DFT results

Q: What does RPBE ΔSCF on r2SCAN+rVV10 geometries give for a Mo atom (bonded to 6 C, and to Mo of the surface) of intact adsorbed Mo(CO)6 on adsorbate-free Mo(110) (coverage 0.89 per nm²) (remark: its lab check passed, but had no case like this; partly dissociated, with a bond stretched by over 18%; less sure for a transition metal in a compound)?
A: The Mo 3d5/2 core-level binding energy relative to E_F (calibrated against one experimental peak) is 228.06 eV and the Mo 3d5/2 binding energy shift relative to the substrate peak is 0.17 eV.